{"formula": "HfO2 (Pbcn, SG 60) with erbium at 6.25% of cation sites, charge neutrality being kept by oxygen vacancies at 1.56% of oxygen sites", "case": "stress-free, Hf30Er2O63 SQS supercell, one configuration", "xc": "r2SCAN+rVV10", "mean Bader charge of Er [e]": 2.21, "mean Bader charge of Hf [e]": 2.73, "mean Bader charge of O [e]": -1.37}
{"formula": "polar orthorhombic (Pca21) HfO2 with Er on 18.8% of the cation sites and compensating vacancies on 4.69% of the O sites", "case": "stress-free, one quasi-random Hf26Er6O61 cell", "xc": "r2SCAN+rVV10", "remark": "the polar phase is strongly distorted", "mean Bader charge of Er [e]": 2.22, "mean Bader charge of Hf [e]": 2.72, "mean Bader charge of O [e]": -1.38}